At the optB88-vdW level, Cu₂S₂Se₂SnZn in C2, monoclinic shows a volume of 22.5 Å³/atom.

At the HSE06 level, RbS₄Sb₂Tl in C2, monoclinic (remark: doubtful: it relaxed to a cell whose proportions differ from the given one's by over 8%) shows a volume of 32.2 Å³/atom.

At the GGA-PBEsol level, IrSiTa in F4̄3m, cubic (remark: without LO-TO splitting) shows a highest optical phonon frequency at Γ of 289 cm^-1.

According to GGA-PBEsol, MnTaTi₂V in Fmm2, orthorhombic has a mass per unit volume of 8.762 g/cc, a nearest-neighbor distance averaged over all atoms of 2.592 angstrom, an average bond length from V to its 14 closest atoms of 2.855 angstrom and an average bond length from Ta to its 14 closest atoms of 2.888 angstrom.

At the SCAN+rVV10 level, Ta2S5 in Cmmm shows a volume of 24.1 Å³/atom.

According to mBEEF, Mg₂SSeTeZn in C2, monoclinic (remark: doubtful: it includes the strain energy of another functional's geometry) has a heat of formation of -1.12 eV per atom.

At the HSE06+D3 level, HfZr3Cl8 in R3m shows a computed band gap of 1.43 eV.

According to PBEsol+D3(BJ), InAlO3 in R3m has a bulk elastic modulus of 194 GPa.

According to GGA-PBEsol, RbCsPdC2 in P3m1 has a bulk elastic modulus of 34 GPa.

At the GGA-PBEsol level, BeCdS₄Zn₂ in P3m1, trigonal (+6.75% shear, axes [11̄00] and [0001]) shows a lowest ω_opt(Γ) (< 0 if imaginary) of 41.73 cm^-1, an average electronic part of the relative permittivity of 6.000 and a mean long-wavelength refractive index of 2.450.

At the GGA-PBEsol level, AlAs₂Ga in P2/m, monoclinic (remark: without LO-TO splitting) shows a highest optical phonon frequency at Γ of 387 cm^-1.

According to HSE06, Ti2TaGe3 in P2/m has a near-Fermi-level density of states (DOS, window half-width ≈ 0.2 eV) of 0.573 states/eV per atom.

According to PET-OMat-S (machine-learned potential), CNNb₂Ta₂ in P3m1, trigonal (ε_biax = +2% in the (112̄0) plane, all other strains zero) (remark: without LO-TO splitting) has a highest optical phonon frequency at Γ of 610 cm^-1.

At the r²SCAN level, BeCd4S2Se3 in Imm2 shows a direction-averaged hole mass mh (harmonic mean) of 0.326 m_0.

At the WC level, NiAl2 in Fm-3m shows a near-Fermi-level density of states (DOS, window half-width ≈ 0.2 eV) of 0.432 states/eV per atom and a Fermi-surface average of vF of 8.926 10⁵ m/s.

According to rMS-RPBEl, AsBiGa₂ in P4̄m2, tetragonal has a volume of 27.8 Å³/atom.

According to WC, Al₃LuO₆ in R3, rhombohedral has an effective mass of electrons of 0.39 m_0.

According to r²SCAN, BiCuSe₃Sr in P2₁/m, monoclinic has a lowest ω_opt(Γ) (< 0 if imaginary) of 38.99 cm^-1, a directionally averaged lattice thermal conductivity κL at room temperature of 0.922 W/(m·K) and a mean κ_lat of the monoisotopic crystal at room temperature of 0.923 W/(m·K).

According to r²SCAN, Co₄Ge₄Zr₃ in Immm, orthorhombic (biaxially strained by -0.8% in the (001) plane) has a volume of 14.6 Å³/atom.

According to GGA-PBEsol, Ge₃Si₅ in P1, triclinic has a volume of 18.9 Å³/atom.

At the PET-OMat-S (machine-learned potential) level, CuGaTi₄ in I422, tetragonal shows a C44 of 40.67 GPa, a Hill-averaged Poisson ratio of 0.381, a longitudinal acoustic velocity (polycrystalline average) of 5.094 km s⁻¹, a speed of sound (shear waves, polycrystal) of 2.232 km s⁻¹ and a Debye temperature from elastic constants of 296.5 K.

According to r²SCAN, Ag₅Pt₂ in C2/m, monoclinic has a volume of 16.6 Å³/atom.

At the GW (G0W0 from r²SCAN) level, AgBaBiSr in F4̄3m, cubic (biaxially strained by +1.5% in the (111) plane) shows a computed direct band gap of 0.754 eV.

According to GGA-PBEsol, GeMoO₈Sc₂ in I4̄, tetragonal has a computed band gap of 2.24 eV.